Task: estimate the rev-vdW-DF2 result for the dissociation of adsorbed CHC to adsorbed CH and C on the Ru(0001) surface with atomic oxygen preadsorbed at a coverage of 3.9 nm⁻² (lateral cell area: 1.02 nm²).
Answer: TS bond distance of the cleaving C–C bond 2.16 angstrom, ν‡ (magnitude of the imaginary frequency, fixed slab) 252 cm-1, Q$_{ads}$^TS (Bader, net) -0.90 e and ΔZPE‡ (forward) -0.05 eV

Q: What does rev-vdW-DF2 give for CC(O)CHCO* → CHC(C)O* + CO* on Rh(211)?
A: The TS bond distance of the cleaving C–C bond is 1.73 angstrom, the ν‡ (magnitude of the imaginary frequency, fixed slab) is 368 cm-1, the Q$_{ads}$^TS (Bader, net) is -0.69 e and the ΔZPE‡ (forward) is -0.08 eV.

Task: estimate the rev-vdW-DF2 result for the reaction CCCHCHCC* → CHCHCC* + C2* on Mo(321).
Answer: TS bond distance of the cleaving C–C bond 1.94 angstrom, ν‡ (magnitude of the imaginary frequency, fixed slab) 375 cm-1, Q$_{ads}$^TS (Bader, net) -3.02 e and ΔZPE‡ (forward) -0.08 eV

Task: estimate the rev-vdW-DF2 result for CH$_2$C(CH)OH* → CH$_2$COH* + CH* on Ir(111).
Answer: TS bond distance of the cleaving C–C bond 1.85 angstrom, ν‡ (magnitude of the imaginary frequency, fixed slab) 452 cm-1, Q$_{ads}$^TS (Bader, net) -0.30 e and ΔZPE‡ (forward) -0.07 eV